Ru(PhEt)(chd) adsorbed on Ru(10-15) precovered with 5.9 CO per nm², 1.69 nm² cell, PhEt: ethylbenzene, chd: 1,3-cyclohexadiene by r2SCAN+rVV10//rev-vdW-DF2 (remark: the same calculation in rev-vdW-DF2 missed its lab check on clean surfaces; a bond is so stretched that an adsorbate may be little more than its pieces; an adsorbate's ring lies on the surface, and has nearly left its metal; an adsorbed state may be short-lived) -> ΔE$_{ads}$ relative to the clean surface (positive = weaker adsorption) 0.77 eV
2H-MoS$_2$, defect pair of fluorine at the sulfur position and oxygen at the sulfur position, 2H polytype, at the measured lattice, charge +1, C3v symmetry, local vibrational mode: the highest of 3, shared by the defect's F and O by DFT (r2SCAN) -> harmonic ¹⁶O → ¹⁸O isotope shift for the defect O atom -24.0 cm^-1
SiCl$_3$ adsorbate on delta-Ni$_2$Si(100) indexed with b < a < c, Ni termination, precovered with O at 7.6 nm⁻², periodic surface cell of 1.05 square nanometres by rev-vdW-DF2 (remark: the surface itself rearranges; the layer rearranges into a higher form than its reference, and a lower one may exist; the layer has a lower arrangement that the search missed; may include a further rebuilding of the surface) -> d$_{min}$(Cl–Ni), adsorbate Cl to surface Ni 2.27 Å, d$_{min}$(Si–Ni), adsorbate Si to surface Ni 2.25 Å, d$_{max}$(Cl-Si) within the adsorbate 2.17 Å
rhombohedral BaTiO$_3$ [R3m], molybdenum at an interstitial site by r2SCAN with HSE06 band edges (remark: a lower state may be missing; the guest may have taken a host atom's site; a further charge may be stable) -> upper limit of the stable charge-state range 6 e